Calculated properties

Formula & Case & Method & Remark & Zn 2p core-level binding energy shift relative to the Zn average in the defect-free film [eV] \\
\hline
non-crystalline Ga-Zn oxide of metal composition Ga:Zn = 1:2 & Zn atom (neighbours O at 1.92, 2.06 and 2.28 Å; H at 1.55 Å; nearest metal Zn at 3.26 Å; 1.55 Å from the defect) at interstitial H (charge -1; as H on metal; nearest metals Zn at 1.6 Å, Ga at 2.9 Å, Zn at 3.0 Å, Zn at 3.2 Å and Ga at 3.4 Å) & r2SCAN ΔSCF & not checked against measurements; a learned potential made the glass; usually not the lowest form at this charge; without the cell's charged background, about 0.2 eV higher per unit of positive charge & -0.33 \\
non-crystalline In-Zn oxide of metal composition In:Zn = 1:2 & Zn atom (neighbours O at 1.97, 1.97 and 1.97 Å; H at 1.73 Å; nearest metal In at 3.00 Å; 1.73 Å from the defect) at an O vacancy with two H 4.3 Å away (charge 0; as two H on metals; the missing O was bonded to 4 In; the metals nearest to the vacant site are In at 2.2 Å, In at 2.7 Å, In at 2.7 Å, In at 2.9 Å and Zn at 3.0 Å) & HSE06 ΔSCF on r2SCAN geometries & not checked against measurements; a learned potential made the glass; includes a lasting rearrangement of the glass & 0.16 \\